First-principles data

PBE gives neutral interstitial H (H_i) in ordered Ta0.25Nb0.75N (space group P-6m2) (24-atom cell, from the pure elements) (remark: doubtful: it includes the strain energy of another functional's geometry) an energy of formation of 0.99 eV. PBE gives a 2D sheet of MoSeTe (space group P63mc) (2 layers) (remark: doubtful) an electron affinity (EA) of 4.73 eV. PBEsol predicts that a (001)-oriented film of SiO2 (about 9 Å thick, with S for the outermost O) has a calculated E_gap of 2.88 eV. PBE+D3(BJ) predicts that a 2D sheet of LaTe3 (space group Cmcm) (2 layers) has an average nearest-neighbor distance of 3.168 Å, a height difference Δz between the highest and lowest atoms of 22.46 Å and an average layer-to-layer distance of 13.02 Å. PET-OMat-S (machine-learned potential) predicts that La2Pt3AuSn3Si (space group P1) has a bulk modulus K of 94 GPa. PBE predicts that CaCuP (space group P63/mmc) (remark: doubtful) has an electronic density of states near the Fermi level (within about 0.2 eV) of 0.092 states/eV per atom. When bulk SiC (2H, P63mc) is measured, the band gap is 3.3 eV (indirect). HSE06@PBE gives the wurtzite SiC(10-10) surface (13.3 Å film, hydrogen-capped) a calculated E_gap of 3.58 eV. As measured, LaLuO3 (perovskite, Pnma) has an optical gap of 5.6 eV. HSE06@PBE predicts that LaLuO3 (space group P3m1) has a calculated minimum vertical band gap of 6.070 eV. HSE06@PBE gives a (010)-oriented film of ZrO2 (about 8 Å thick, with Hf for the outermost Zr) a calculated minimum vertical band gap of 3.494 eV. LDA gives the (010) surface of Cd2HgS2Se (space group Cm) (4.1 Å film) an ionization energy of 5.84 eV. PBE0 predicts that GaLuIn2O6 (space group R3) has a calculated E_gap of 4.52 eV. PET-OMat-S (machine-learned potential) predicts that the ThAg2(11-20) surface (space group P6/mmm) (9.6 Å film) has a surface energy γ of 1.09 J m⁻². r2SCAN gives F substituting for B (9-fold site) in Ta3B4 (space group Immm) (1 in 20) an electronic density of states near the Fermi level (within about 0.4 eV) of 0.251 states/eV per atom. PBE+D3(BJ) gives a sheet of VOCl (space group Pmmn) (1 layer) a workfunction of 5.17 eV. B3LYP predicts that a Si atom occupying a Ga lattice site (Si_Ga) (site 1 of 2) in Ga2InP3 (space group P3m1) (1 in 8) (remark: doubtful) has a calculated largest energy gap near the Fermi level of 1.056 eV, a net spin magnetisation per cell of 0.000 μ_B and a highest spin magnetic moment among all atomic sites of 0.000 μ_B. PET-OMAD-S+D3(BJ) (machine-learned potential) gives Mg4AsBr3Cl2 (space group P-62m) an E_f of -1.40 eV per atom. HSE06@PBE gives the AlBNP(11-20) surface (space group P3m1) (6.3 Å film) a calculated E_gap of 2.75 eV. r2SCAN gives Sr2AlGaSi2H2 (space group Pm) a V/N of 18.9 Å³/atom. PBE predicts that the Ga2AlAs3(010) surface (space group Imm2) (12.1 Å film) has an ionization energy of 5.08 eV. MACE-MPA-0 (machine-learned potential) gives Cd2HfO4 (space group Pbam) an E_f of -2.21 eV per atom. rev-vdW-DF2 predicts that a Ti atom occupying a Sc lattice site (Ti_Sc) in Sc2Ge2S5 (space group P-3m1) (1 in 8) (remark: doubtful) has a net spin magnetisation per cell of 1 μ_B and a highest spin magnetic moment among all atomic sites of 0.652 μ_B. In experiments on ZrN (Fm-3m), the work function is 3.9 eV. PBEsol predicts that the cubic ZrN(110) surface (11.4 Å film) has a workfunction of 2.39 eV. PBE0@PBE predicts that a (110)-oriented film of BP (about 11 Å thick, with As for the outermost P) has a calculated E_gap of 1.79 eV. RPBE gives the Sc2TaNbO8(001) surface (space group Immm) (6.8 Å film) an ionization energy of 6.88 eV. PBEsol predicts that the ordered PdGe0.5Si0.5(100) surface (space group Pmn21) (3.5 Å film) has an electronic density of states near the Fermi level (within about 0.2 eV) of 0.511 states/eV per atom. optB86b-vdW predicts that 1T-VTe2 has a magnetic moment of 0.20 μ_B/atom. r2SCAN gives a Pb atom occupying a Ga lattice site (Pb_Ga) in GaAl5N6 (space group R3) (1 in 4) a net spin magnetisation per cell of 1 μ_B and a highest spin magnetic moment among all atomic sites of 0.167 μ_B. When undoped CdSe (zincblende, F-43m) is measured, the band gap is 1.7 eV (300 K). PW91 gives a Mn atom occupying a Cd lattice site (Mn_Cd) in sphalerite-type CdSe (25% Mn) a calculated largest energy gap near the Fermi level of 0.323 eV and a calculated energy separation between the highest filled and lowest empty states of 0.323 eV. WC gives a (111) film of Pt (about 14 Å thick) an electronic density of states near the Fermi level (within about 0.2 eV) of 1.869 states/eV per atom. LDA gives Au2CuSn3 (space group Cmc21) an E_f of -0.16 eV per atom. PBE predicts that the neutral Zn vacancy (V_Zn) (site 2 of 6) in ordered ZnS0.5Se0.5 (space group P3m1) (36-atom cell) has an average outward breathing displacement of the defect's nearest neighbours of 0.033 Å and a maximum host-atom displacement of 0.107 Å. PBE predicts that Mg2CdZnO4 (space group P3m1) has a lowest Γ-point phonon frequency excluding acoustic modes (imaginary reported as negative) of 56.75 cm-1.